gaseous LuCl2⁺, singlet, cation of: lutetium dichloride by ωB97X-D3(BJ) -> Hirshfeld charge of the lutetium atom 1.29 e, Hirshfeld charge on each Cl atom -0.15 e
gaseous LuF3⁺, doublet, cation of: lutetium trifluoride by ωB97X-D3(BJ) -> Hirshfeld charge of the lutetium atom 1.42 e, lowest Hirshfeld (stockholder) charge at any one fluorine centre -0.28 e, max. Hirshfeld charge on one F atom -0.07 e, Hirshfeld spin on Lu -0.01, lowest Hirshfeld spin population on a single F atom 0.00, maximum Hirshfeld spin population on a single F atom 0.51